transition-state theory with Eckart tunneling on PW6B95-D3(BJ)//ωB97X-D3(BJ) run on gas-phase reaction HfCpCl3 + cyclo[NHSiH2NHSiH2] → Hf(NHSiH2NHSiH2Cl)CpCl2, second reactant: a molecular model of a silazane ring of two Si; surface modeled: silicon nitride (remark: not checked against measurements; a structure keeps a stray imaginary mode; overstated, as the saddle lies below the reactants) finished: decadic logarithm of the reaction rate constant in cm³ per molecule per second at 100 °C in the high-pressure limit = -15.1, decadic logarithm of the reaction rate constant in cm³ per molecule per second at 200 °C in the high-pressure limit = -15.4, decadic logarithm of the reaction rate constant in cm³ per molecule per second at 300 °C in the high-pressure limit = -15.6, decadic logarithm of the reaction rate constant in cm³ per molecule per second at 400 °C in the high-pressure limit = -15.7
transition-state theory with Eckart tunneling on PBE0-D3(BJ)//ωB97X-D3(BJ) run on vapor-phase conversion of CuCl into CuHCl2 via HCl oxidative addition (remark: the same calculation in ωB97M-V missed its lab check on rates; needs a change of spin, so may be far slower; may be far slower at low pressure; a path in another spin may be far faster) finished: log10(k∞/cm³ molecule⁻¹ s⁻¹) at 100 °C on the triplet surface = -41.5, log10(k∞/cm³ molecule⁻¹ s⁻¹) at 200 °C on the triplet surface = -35.1, log10(k∞/cm³ molecule⁻¹ s⁻¹) at 300 °C on the triplet surface = -30.9, log10(k∞/cm³ molecule⁻¹ s⁻¹) at 400 °C on the triplet surface = -27.9
transition-state theory with Eckart tunneling on r2SCAN-D4//ωB97X-D3(BJ) run on the gas-phase oxidative addition RhCp + H2O → RhHCp(OH) (remark: the same calculation in ωB97M-V missed its lab check on rates; needs a change of spin, so may be far slower; may be far slower at low pressure) finished: log₁₀ k∞ at 100 °C (singlet PES, k∞ in cm³ molec⁻¹ s⁻¹) = -11.9, log₁₀ k∞ at 200 °C (singlet PES, k∞ in cm³ molec⁻¹ s⁻¹) = -12.1, log₁₀ k∞ at 300 °C (singlet PES, k∞ in cm³ molec⁻¹ s⁻¹) = -12.2, log₁₀ k∞ at 400 °C (singlet PES, k∞ in cm³ molec⁻¹ s⁻¹) = -12.3
transition-state theory with Eckart tunneling on ωB97M-V//ωB97X-D3(BJ) run on ligand-exchange pathway from RhCl3 + Al(C2H5)3 to Rh(C2H5)Cl2 + Al(C2H5)2Cl in the gas phase (remark: not checked against measurements; in ωB97M-V at 300 °C it's limited by collisions, so only an upper bound; a ground state's spin is unsure; overstated, as the saddle lies below the reactants; the pair may be trapped as a complex) finished: decadic logarithm of the reaction rate constant in cm³ per molecule per second at 100 °C in the high-pressure limit = -9.6, decadic logarithm of the reaction rate constant in cm³ per molecule per second at 200 °C in the high-pressure limit = -9.5, decadic logarithm of the reaction rate constant in cm³ per molecule per second at 300 °C in the high-pressure limit = -9.5, decadic logarithm of the reaction rate constant in cm³ per molecule per second at 400 °C in the high-pressure limit = -9.5
transition-state theory with Eckart tunneling on PBE0-D3(BJ)//ωB97X-D3(BJ) run on gas-phase protolysis Pt(acac)2 + HI → Pt(acac)I + Hacac, Hacac: acetylacetone (enol), acac: acetylacetonate (remark: the same calculation in ωB97M-V missed its lab check on rates) finished: decadic logarithm of the reaction rate constant in cm³ per molecule per second at 100 °C in the high-pressure limit = -26.1, decadic logarithm of the reaction rate constant in cm³ per molecule per second at 200 °C in the high-pressure limit = -23.3, decadic logarithm of the reaction rate constant in cm³ per molecule per second at 300 °C in the high-pressure limit = -21.6, decadic logarithm of the reaction rate constant in cm³ per molecule per second at 400 °C in the high-pressure limit = -20.3
transition-state theory with Eckart tunneling on ωB97M-V//ωB97X-D3(BJ) run on homogeneous gas-phase silylation step BBr3 + SiH4 → BBr2SiH3 + HBr (remark: not checked against measurements) finished: decadic logarithm of the reaction rate constant in cm³ per molecule per second at 100 °C in the high-pressure limit = -34.8, decadic logarithm of the reaction rate constant in cm³ per molecule per second at 200 °C in the high-pressure limit = -30.1, decadic logarithm of the reaction rate constant in cm³ per molecule per second at 300 °C in the high-pressure limit = -27.0, decadic logarithm of the reaction rate constant in cm³ per molecule per second at 400 °C in the high-pressure limit = -24.8
transition-state theory with Eckart tunneling on PW6B95-D3(BJ)//ωB97X-D3(BJ) run on gas-phase reaction Hf(CH3O)3Cp + C6H5OH → Hf(OC6H5)(CH3O)2Cp + CH3OH, second reactant: a molecular model of a phenolic hydroxyl; surface modeled: an oxidised carbon mask, or a resist (remark: not checked against measurements; overstated, as the saddle lies below the reactants) finished: decadic logarithm of the reaction rate constant in cm³ per molecule per second at 100 °C in the high-pressure limit = -15.3, decadic logarithm of the reaction rate constant in cm³ per molecule per second at 200 °C in the high-pressure limit = -15.6, decadic logarithm of the reaction rate constant in cm³ per molecule per second at 300 °C in the high-pressure limit = -15.8, decadic logarithm of the reaction rate constant in cm³ per molecule per second at 400 °C in the high-pressure limit = -15.9
transition-state theory with Eckart tunneling on PBE0-D3(BJ)//ωB97X-D3(BJ) run on ligand-exchange pathway from NbCl5 + AlH3 to NbHCl4 + AlH2Cl in the gas phase (remark: not checked against measurements; in ωB97M-V at 300 °C it's limited by collisions, so only an upper bound; overstated, as the saddle lies below the reactants) finished: decadic logarithm of the reaction rate constant in cm³ per molecule per second at 100 °C in the high-pressure limit = -9.4, decadic logarithm of the reaction rate constant in cm³ per molecule per second at 200 °C in the high-pressure limit = -9.3, decadic logarithm of the reaction rate constant in cm³ per molecule per second at 300 °C in the high-pressure limit = -9.3, decadic logarithm of the reaction rate constant in cm³ per molecule per second at 400 °C in the high-pressure limit = -9.2